Simulation summary

An As_S center in W₂SSe₃ (P3m1, no. 156) (1 in every 4 substituted) was studied in PET-MAD-S 1.6+D3(BJ) (machine-learned potential), where its substitution energy equals 1.62 eV.

BaSrMn2O6 (P63/mmc) was studied in SevenNet-l3i5 (machine-learned potential) (remark: not the ground state; doubtful: the cell and its end members may not have kept one structure), where its energy of mixing from SrMnO3 and BaMnO3 in the P63/mmc structure equals 17.14 meV/atom.